Computed values

formula & symmetry & system & functional & remark & result \\
\hline
ZnPbO3 & R32 & - & LDA & - & density of states within about 0.2 eV of the Fermi energy 0.271 states/eV per atom; G_VRH 50.39 GPa; VRH Young's modulus 136.8 GPa; elastic stiffness constant C11 264.5 GPa; elastic stiffness constant C12 152.9 GPa; elastic stiffness constant C13 112.4 GPa \\
NbW2S3Te3 & Cm & +2.4% biaxial strain in the (100) plane & r2SCAN & - & density of states within about 0.2 eV of the Fermi energy 0.348 states/eV per atom \\
CoAg & P4/nmm & - & WC & - & density of states within about 0.2 eV of the Fermi energy 0.708 states/eV per atom; mean Fermi velocity ⟨vF⟩ 3.661 10⁵ m/s; degree of spin polarisation around EF -58.87 %; largest atomic spin magnetic moment 1.686 μ_B \\
ZrNi2As2 & I4/mmm & on the lattice of ZrNi2P2 & LDA & - & density of states within about 0.2 eV of the Fermi energy 0.374 states/eV per atom \\
Cd4S3 & R-3m & - & HSE06 & - & density of states within about 0.2 eV of the Fermi energy 0.101 states/eV per atom \\
ZrTiW2C3 & Cm & - & PBEsol & - & density of states within about 0.2 eV of the Fermi energy 0.381 states/eV per atom \\
NbWCN & Pm & - & r2SCAN & - & density of states within about 0.2 eV of the Fermi energy 0.291 states/eV per atom \\
VSnSe2Te2 & P2/m & - & optB88-vdW & not the ground state & density of states within about 0.2 eV of the Fermi energy 0.764 states/eV per atom; degree of spin polarisation around EF 32.85 %; largest atomic spin magnetic moment 1.035 μ_B \\
Zr2MoGe2 & P4/mbm & ε_biax = +1% in the (100) plane & WC & doubtful: the k-mesh, or the interpolation on it, may be too coarse & density of states within about 0.2 eV of the Fermi energy 0.310 states/eV per atom \\
CaPd2SiP & I4mm & - & r2SCAN & - & density of states within about 0.2 eV of the Fermi energy 0.414 states/eV per atom \\
RuNiCu & Imm2 & at 2.5 GPa & SCAN & - & density of states within about 0.2 eV of the Fermi energy 1.322 states/eV per atom; mean Fermi velocity ⟨vF⟩ 2.234 10⁵ m/s \\
ScB2C & Pmma & - & PBEsol+U & - & density of states within about 0.2 eV of the Fermi energy 0.259 states/eV per atom \\